First-principles data

Compound, Symmetry, Case, Method, Remark, Result
Ti2MoNi, Fm-3m, "neutral Ti antisite on the Mo site, 32-atom supercell, elemental reference states", LDA, doubtful: it includes the strain energy of another functional's geometry, formation enthalpy 0.8 eV
ZrSnHf2Si4O16, Immm, "neutral Si vacancy (site 2 of 2), 24-atom supercell", r2SCAN+rVV10, -, net spin magnetization integrated over the cell 4 μB; highest spin magnetic moment among all atomic sites 1.002 μB
Cs2PbSnBr4Cl2, I4/mmm, -, r²SCAN, -, conduction-band effective mass 0.19 m0
Li3Sb, P63/mmc, "(11-20) surface, 11.4 Å film", LDA, -, mean NN distance 2.615 Å; slab thickness between the outermost nuclei 9.212 Å; closest atom–atom distance 2.553 Å